| Crystal | Space group | System | Functional | Magnetic moment [μB/atom] | experimental value |
|---|---|---|---|---|---|
| Fe₈Ga₂AlZn | P1̄ | - | r²SCAN+rVV10 | 1.61 | - |
| alpha-BiFeO₃ | - | +2% biaxial strain in the (10-10) plane, other dimensions held | DSH | 0.00 | BiFeO3 (perovskite): saturation moment per atom 0.01 μB (in a saturating field, 5 K, weak ferromagnetism of canted antiferromagnet, epitaxial film, SQUID magnetometry) |